Simulation summary

When a substitutional Cl impurity at the P site (Cl(P)) in Pa3P4 [I-43d, #220] (1 in 16) is calculated with PBEsol, the DOS near E_F (about ±0.4 eV) is 1.334 states/eV per atom.
When a neutral H interstitial in hcp Ru [P63/mmc] (36-atom cell) is calculated with r2SCAN, the DOS near E_F (about ±0.4 eV) is 0.741 states/eV per atom.